r2SCAN run on orthorhombic RhNi₂Y₃As₃ (001) (Cmcm, #63), nonmagnetic calculation finished: workfunction = 2.39 eV
r2SCAN run on Ti2BC (P21/m) finished: density = 4.58 g cm⁻³, energy relative to competing phases = 41 meV per atom, cohesive energy per atom = 6.72 eV/atom, DOS at the Fermi level = 0.30 per eV per atom
r2SCAN+rVV10 run on orthorhombic NbTaLi₂O₄ (Amm2, #38) finished: computed E_g = 1.92 eV
r2SCAN run on MgRhSn2 (Cmcm) finished: volume per atom = 20.3 Å³ per atom
r2SCAN+rVV10 run on Cu2SnTe3 (Imm2) finished: net magnetic moment μ = 0.00 μ_B/atom
r2SCAN+U+rVV10 run on monoclinic Ni₅O₆ (Cm, #8) finished: computed E_g = 2.32 eV
r2SCAN run on orthorhombic Sr₄BaNaGeSe₅ (Amm2, #38) finished: B_0 = 37 GPa
r2SCAN+rVV10 run on monoclinic MnCuP₂S₆ (C2, #5) finished: maximum magnetic moment on an individual atom = 4.17 Bohr magnetons, saturation magnetisation μ_0M_s = 0.00 T, E(lowest non-FM order) − E(FM) = -12 meV per magnetic atom
r2SCAN+rVV10 run on Zn3GaAl5Se10S2 (C2) finished: volume per atom = 23.2 Å³ per atom
r2SCAN+rVV10 run on tetragonal SnLa₂ (I4/mmm, #139) finished: volume per atom = 31.4 Å³ per atom
r2SCAN run on YHf2Ir2 (I4/mmm), (101) surface finished: workfunction = 3.08 eV
the study of adsorption in HSE06+D4 (starting from r2SCAN's structures) run on rhombohedral SnNaN (112̄0) (R3m, #160), slab: large finished: ΔE_ads of H (HSE06-D4) = -1.27 eV
HSE06 run on monoclinic Be₂ZnCdO₄ (Pc, #7) finished: computed E_g^dir = 3.81 eV
HSE06 run on monoclinic Ir₂SnTe₂S (Pm, #6) finished: computed E_g = 0.48 eV
r2SCAN run on Hf7Al3B20 (P-6m2) finished: ΔE_f = -0.72 eV/atom
r2SCAN+rVV10 run on tetragonal Os₂La₅Si₂Sb₂O₃Br (P4/nmm, #129) finished: ΔE_f = -2.10 eV/atom
HSE06 run on BaSr2BiIBr2 (P4/mmm) finished: volume per atom = 42.9 Å³ per atom
r2SCAN+rVV10 run on monoclinic CdHgAgTe₃ (100) (C2/m, #12) (remark: perhaps lowered by a distortion) finished: surface energy σ = 0.32 J/m2
r2SCAN run on NaTa(BO3)2 (R-3) finished: volume per atom = 10.9 Å³ per atom
r2SCAN+rVV10 run on monoclinic ReW₂VZr₂O₁₆ (Pm, #6) finished: shear modulus = 30 GPa, E = 69 GPa
r2SCAN run on Fe4AlSi3 (Im-3m), neutral Fe vacancy finished: net moment change per monovacancy (ΔM_vac) = 0.00 Bohr magnetons
r2SCAN+rVV10 run on rhombohedral SnCaTe₂ (R3̄m, #166) finished: B_0 = 43 GPa
r2SCAN run on trigonal Sc₂C (P3̄m1, #164) finished: maximum magnetic moment on an individual atom = 0.10 Bohr magnetons, saturation magnetisation μ_0M_s = 0.00 T, absolute spin polarisation at the Fermi level = 0.00 %, E(lowest non-FM order) − E(FM) = -26 meV per magnetic atom
r2SCAN run on orthorhombic WTaB₂ (111) (Pmmn, #59) (remark: on (111), next to B and Ta) finished: N₂ dissociation barrier relative to the adsorbed molecule at the r2SCAN level = 0.70 eV, DFT-r2SCAN energy of side-by-side N₂ dissociation products = -3.10 eV
r2SCAN run on Ru3Rh (R-3m) finished: ΔE_f = 0.00 eV/atom
r2SCAN+U run on tetragonal Ni₃ZnPb₂O₆ (P4/nmm, #129) finished: computed E_g = 1.55 eV
r2SCAN run on tetragonal Ti₃₃Ge₂Si₁₃ (I422, #97), neutral vacancy on the titanium sublattice (V_Ti), Ti-rich finished: formation enthalpy = -0.18 eV
r2SCAN+rVV10 run on orthorhombic Pt₂Rh (Cmcm, #63) finished: density = 18.57 g cm⁻³, energy relative to competing phases = 4 meV per atom, cohesive energy per atom = 6.04 eV/atom, DOS at the Fermi level = 1.41 per eV per atom
the study of a defect (r2SCAN, against HSE06's band edges, with one trapped carrier's self-interaction removed) run on monoclinic Be₃Ag₄Li₂Ge₃S₁₂ (Pc, #7), gallium substituting for germanium (Ga_Ge) finished: E_f(defect) at E_F = (E_V + E_C)/2 for the most favorable chemical potentials = 0.05 eV
r2SCAN+rVV10 run on tetragonal HfMgN₂ (100) (I4₁/amd, #141) finished: ionization potential (IP) = 4.18 eV
G0W0 from r2SCAN (with r2SCAN's spin-orbit coupling added) run on wurtzite AlAs finished: minimum vertical band gap from one-shot GW with spin-orbit coupling = 2.81 eV, computed difference between the direct and fundamental band gaps (G0W0+SOC) = 0.14 eV
r2SCAN run on orthorhombic PdK₂S (Cmcm, #63), neutral vacancy on the sulfur sublattice (V_S), S-rich finished: formation enthalpy = 4.34 eV